At the HSE06 level, In-site Fe (Fe<sub>In</sub>) in cubic In<sub>2</sub>O<sub>3</sub> (on In bonded to 6 O at 2.19 Å on average, magnetization 4 μB per cell at charge +1 and 5 μB per cell at charge 0) (remark: the host also self-traps holes; such barriers missed their lab check, and real ones can be far lower) shows a classical h⁺ capture barrier (CCD curve crossing, q<sub>initial</sub> = 0) of 0.00 eV and a hole capture barrier from Marcus theory (initial charge state 0) of 0.01 eV. According to RPBE//rev-vdW-DF2, the reaction RuH2(PF3)4(g) + 3 [AlH(CH3)2]2(g) → RuAl6(s) + 4 PF3(g) + 4 H2(g) + 12 CH3(g) (remark: this method missed its lab check, putting depositions too far uphill) has an electronic energy of reaction of 21.09 eV, a reaction free energy ΔG(T = 200 °C, p<sub>i</sub> = 1 bar for each gas) of 9.08 eV, a reaction free energy ΔG(T = 300 °C, p<sub>i</sub> = 1 bar for each gas) of 6.90 eV and a reaction free energy ΔG(T = 400 °C, p<sub>i</sub> = 1 bar for each gas) of 4.74 eV. At the rev-vdW-DF2 level, cyclo[C(CHCH<sub>3</sub>)CHCHCHCHCH]* + O* → cyclo[C(CHCH<sub>2</sub>)CHCHCHCHCH]* + OH* on Ru(10-11) (remark: this method missed its lab check) shows an activation energy relative to the separately adsorbed reactants of 1.25 eV. According to PBEsol on r²SCAN+rVV10 geometries, rutile-type TiO<sub>2</sub> with 2 substitutional Al on the Ti sublattice and 1 vacancy on the O sublattice per 16-formula-unit cell (epitaxial (110) film at a biaxial strain of +2%, most stable of the arrangements tested, Cm phase, in the ideal rutile frame with a ≤ b) (remark: this method missed its lab check; the rutile cell can't hold a distortion that may lower it; for one orientation of the dopants) has a high-frequency dielectric constant along a of 6.19, a high-frequency dielectric constant along b of 6.19 and an electronic (ion-clamped) permittivity along c of 7.40. At the r²SCAN+rVV10 level, polar o-HfO<sub>2</sub> with 6.25% of the cations replaced by Y and 1.56% of the O sites left vacant as compensation (film orientation (001), -3% biaxial strain, Hf<sub>30</sub>Y<sub>2</sub>O<sub>63</sub> simulation cell, one quasi-random structure) shows an average volume per cation of 32.16 Å3, a mean polar off-site displacement of the anion sublattice from fluorite of 0.290 Å and a (σ<sub>xx</sub> + σ<sub>yy</sub>)/2 with z along the plane normal, tensile positive of -15.4 GPa. According to scalar-relativistic MP2, an isolated system of one neutral chromium atom and one neutral strontium atom (lowest-energy spin-unrestricted solution found) (remark: unlike r2SCAN's) has a number of spin-up minus spin-down electrons with the atoms 1.2 Å apart of 2, a number of spin-up minus spin-down electrons with the atoms 1.3 Å apart of 2, a number of spin-up minus spin-down electrons with the atoms 1.6 Å apart of 2, a number of spin-up minus spin-down electrons with the atoms 2 Å apart of 6 and a number of spin-up minus spin-down electrons with the atoms 2.2 Å apart of 6. According to r²SCAN+rVV10, initially bare Al(111), after adsorbing 10.9 Br per nm² (0.83 nm² cell) (remark: a rebuilt layer, which a real surface needn't reach) has a mean QTAIM (Bader) atomic charge of added Br bonded to 1 Al of -0.78 e and a mean length of the Br-Al bonds formed by added Br with Al coordination number 1 of 2.254 Å. At the PBEsol level, the bcc Mo(001) / Al-terminated CsCl-type NiAl(001) junction (stacking from bottom to top, 4:5 coincidence cell, strain ≤ 0.8%, close-packed rows rotated by 27° from one crystal to the next) (remark: the same calculation in r2SCAN missed its lab check; an idealized interface) shows a work of adhesion between lower Mo and upper NiAl of 3.70 J m⁻². According to RPBE, diffusion of the Si vacancy along the Σ5 (210)[001] symmetric tilt grain boundary in fluorite NiSi2 (remark: not checked against measurements) has an E<sub>segr</sub> vs the same defect in bulk NiSi<sub>2</sub> (<0 = bound) of -0.12 eV. At the r²SCAN with HSE06 band edges level, Zr-site Re (Re<sub>Zr</sub>) in t-ZrO<sub>2</sub> (remark: such peaks were too low in GaN) shows a photoluminescence peak energy for radiative recombination of a conduction-band electron with the defect in charge state +2 of 2.14 eV. At the LDA level, wurtzite-type AlN with magnesium substituted on 8.33% and silicon on 8.33% of the cation sites (film orientation (0001), +3% biaxial strain, Al<sub>40</sub>Mg<sub>4</sub>Si<sub>4</sub>N<sub>48</sub> simulation cell, one quasi-random structure) (remark: not checked against measurements) shows an a lattice parameter of 3.187 Å and a cell length c of 4.848 Å. According to optB88-vdW//PBE0-D3(BJ), the gas-phase reaction SiCl3OCH(CH2N(CH3)2)(CH3) → CH3N(CH3)CH2CHCH2 + SiCl3OH (remark: not checked against measurements) has a molar reaction enthalpy at 298 K of 76.4 kJ/mol. At the r²SCAN+rVV10 with PBEsol's Born charges and ε∞ level, a periodic (100) heterostructure of rutile-structured TiO<sub>2</sub> and SiO<sub>2</sub> (alternating 3 and 3 cation planes, relaxed to zero stress, space group P2/m, ideal rutile axes, single-domain response at constant strain and 0 K) (remark: this method missed its lab check; undoped rutile TiO2 comes out much too soft) shows an out-of-plane dielectric constant between fields of ±1 MV/cm of 22.9, an induced polarization perpendicular to the layers at E = 1 MV/cm of 1.94 μC/cm2 and an out-of-plane ESD at 1 MV/cm of 0.97 J/cm³. At the HSE06 on r²SCAN+rVV10 geometries level, tetragonal (P42/nmc) ZrO2 with Lu on 12.5% of the cation sites and Ta on 12.5% of the cation sites (stress-free, one quasi-random Zr24Lu4Ta4O64 cell) (remark: the same calculation in r2SCAN+rVV10 missed its lab check) shows an energy above the polar orthorhombic phase (Pca2_1) of 5.4 meV per formula unit. According to B2GP-PLYP-D3(BJ)//ωB97X-D3(BJ), the gas-phase dissociative ionization e⁻ + AlH2(iPr) → AlH2⁺ + iPr + 2 e⁻ (remark: not checked against measurements) has a thermochemical threshold at 0 K of 10.02 eV. According to RPBE on rescaled rev-vdW-DF2 geometries, atomic oxygen on Nb(110) (oxygen in the energetically favored site, area density 1.6 nm⁻²) (remark: the same calculation in rev-vdW-DF2 missed its lab check on pure metals) has a reaction energy for H<sub>2</sub>O(g) → O(ads) + H<sub>2</sub>(g) (negative if exothermic) of -2.14 eV. According to rev-vdW-DF2, the reaction Ti(NH)Cl2* → TiCl2* + NH* on N/Ti-terminated TiN(100) (remark: this method missed its lab check; the barrier may be too low, as DFT didn't follow the whole path) has a forward barrier E<sub>a</sub>,fwd, referenced to the adsorbed reactant of 2.61 eV. According to r²SCAN-D4//ωB97X-D3(BJ), the dissociative attachment process e + SiF<sub>2</sub>ClBr → Cl⁻ + SiF<sub>2</sub>Br in the gas phase (remark: not checked against measurements) has a thermochemical threshold at 0 K of 1.17 eV. According to rev-vdW-DF2//r²SCAN+rVV10, W(CO)<sub>6</sub> on 1 ML OH-capped 4H-SiC(0001) (one OH atop each top Si) (undissociated, 1.02 molecules/nm²) (remark: not checked against measurements; an idealized termination) has an electronic adsorption energy ΔE<sub>ads</sub>, exothermic negative of -0.32 eV. According to rev-vdW-DF2, the SiBr<sub>2</sub>Cl<sub>2</sub> adsorbate on a Si/Ti-terminated (131) slab of C54-type TiSi<sub>2</sub> (bulk axes a < b < c) (remark: this method missed its lab check on binding energies; some starts fell apart, so it may be short-lived) has a harmonic Gibbs free energy of adsorption at 10 Pa and 200 °C of 0.40 eV, a harmonic Gibbs free energy of adsorption at 10 Pa and 300 °C of 0.66 eV and a harmonic Gibbs free energy of adsorption at 10 Pa and 400 °C of 0.91 eV. At the r2SCAN level, vacant O site in amorphous In–Ga–Zn oxide (In:Ga:Zn = 3:2:1) (averaged over sites, E<sub>F</sub> = CBM, ½O<sub>2</sub> reference) (remark: a learned potential made the glass; not checked against measurements; some of its traps are shallow in r2SCAN, and may ionise in a larger cell) shows an energy required to form the defect in charge state 0 of 3.73 eV. At the r²SCAN-D4//PBE0-D3(BJ) level, the gas-phase reaction Hf(SiH3)4 → Hf(SiH3)3 + SiH3 (remark: not checked against measurements) shows a BDE at 298 K of 236.5 kJ/mol. At the scalar-relativistic ωB97M-V level, an isolated system of one neutral strontium atom and one neutral osmium atom (lowest potential curve found, separated-atom asymptote set to zero) (remark: not checked against measurements; lacks spin-orbit coupling, which matters here) shows an interatomic potential energy U(r) at r = 1.8 Å of 4.234 eV, an interatomic potential energy U(r) at r = 2 Å of 1.050 eV and an interatomic potential energy U(r) at r = 2.2 Å of -0.009 eV. According to r²SCAN+rVV10, an F atom (bonded to 3 Rh of the surface; one of 2 alike) of reacted ClF3 (split into Cl (on Rh) and 3 × F (on Rh)) on bare Rh(111) slab (coverage = 1.01/nm2) (remark: other products may be lower) has a shortest F–Rh_surf bond distance of 2.17 Å, a longest F–Rh bond length to the surface of 2.29 Å and a height above the topmost non-hydrogen atom of the adsorbate-free surface of 1.6 Å. At the ωB97M-V/SMD//B3LYP-D4 level, the second transition state in the aqueous cleavage of the Si-Si bond of Si(OSiH3)(SiH3)2-SiH3 (a cluster model of silicon under its native oxide) by OH⁻ (3 further explicit waters, etchant at 1 mol/L, associative path; at this point: Si-Si breaks) shows a bond order (Wiberg) of the Si–Si linkage to the departing fragment of 0.51, an intrinsic atomic orbital partial charge on the central silicon atom of 0.95 e and an IAO charge on the leaving Si of -0.03 e. According to HSE06-D3(BJ)//r²SCAN+rVV10, the reaction [C5H7O2]* + Mo(cht)(CO)3 → [C5H7O2]Mo(cht)(CO)2* + CO (Mo(cht)(CO)3 = tricarbonyl(cycloheptatriene)molybdenum) at a full inhibitor layer of acetylacetone (enol) (bound by Hacac + NH2* → C5H7O2* + NH3; 3.4 per nm²), less one molecule per cell, on amorphous Si<sub>3</sub>N<sub>4</sub>, surface groups: 4.3 NH<sub>2</sub>/nm² + 4.3 NH/nm² (1.16 nm² of surface per supercell) (remark: not checked against measurements; its edge-sharing tetrahedra may be unusually reactive; one patch of a glass that a learned potential made; the slab has a lower form) has a reaction energy with the products still adsorbed, referenced to the separated reactants of 0.37 eV and a ΔE<sub>r</sub> for non-interacting reactants going to non-interacting products of 0.54 eV. At the LAK + Boltzmann transport with a constant mean free path level, NiWP [P-62m] (r2SCAN-optimized geometry) (remark: not checked against measurements) shows a transverse Lorentz-force magnetoresistance Δρ/ρ (mean over three axes, B × MFP = 100 T nm) of 0.86 %, a transverse Lorentz-force magnetoresistance Δρ/ρ (mean over three axes, B × MFP = 1000 T nm) of 28 %, an orbital LMR at B × MFP = 100 T nm (mean of three axes) of 0.30 % and an orbital LMR at B × MFP = 1000 T nm (mean of three axes) of 7.6 %. At the r²SCAN+rVV10//rev-vdW-DF2 level, the reaction SiCl2I2* → SiCl2I* + I* on Si-terminated ZrSi2(021) (axes c < a < b) (remark: the same calculation in rev-vdW-DF2 missed its lab check; the saddle is mainly another motion than the bond's breaking; the top lies below the separated reactants or products) shows a forward barrier E<sub>a</sub>,fwd, referenced to the adsorbed reactant of -0.04 eV and a TS energy vs. gas-phase reactant of -0.66 eV. At the HSE06 level, a Mg–H defect pair (Mg<sub>Hf</sub>–H<sub>i</sub>) in monoclinic HfO<sub>2</sub> [P2<sub>1</sub>/c] (lowest-energy structure taken separately for each charge) (remark: the pair may not be bound; not checked against measurements) shows a lowest principal value of the defect elastic dipole, q = -3, Fermi energy at the valence-band maximum (expansion positive) of -1.4 eV, a middle of the three eigenvalues of the elastic dipole P, charge state q = -3, Fermi level pinned at the VBM, P > 0 for expansion of 3.0 eV and an elastic dipole tensor, max. principal value (q = -3, E<sub>F</sub> at VBM, > 0 for expansion) of 17.7 eV. At the RPBE ΔSCF on r²SCAN+rVV10 geometries level, an Al atom (bonded to O and 2 C, and to Co of the surface) of intact adsorbed AlMe2(OiPr) on (111)-oriented CoSi<sub>2</sub> with a bare surface ending in the atomic planes Si, Co, Si (coverage = 0.91/nm2) (remark: not checked against measurements; at best metastable, as a reacted form is lower) shows a core-level Al 2p3/2 binding-energy shift (relative to Al bonded to O and 2 C in gaseous AlMe2(OiPr), after adding the adsorbate-free surface's work function) of -1.74 eV. According to RPBE at r²SCAN's lattice, an As–O defect pair (As<sub>Si</sub>–O<sub>i</sub>) in α-quartz SiO<sub>2</sub> (charge +1, C1 symmetry, local vibrational mode: the only one, in a phonon gap) (remark: its lab check passed, but had no case like this) has a vibrational frequency in the harmonic approximation of 915 cm⁻¹. According to r2SCAN, hydrogen interstitial defect in amorphous In-Ga-Zn oxide of metal composition In:Ga:Zn = 2:1:1 (N = 171 atoms, sample 6, E<sub>F</sub> − E<sub>CBM</sub> = 0, with respect to ½H<sub>2</sub>) (remark: a learned potential made the glass; not checked against measurements; the trap may ionise in a larger cell) has a formation energy of the charge -1 defect at its most stable site as an OH group with two electrons trapped alongside of 1.01 eV.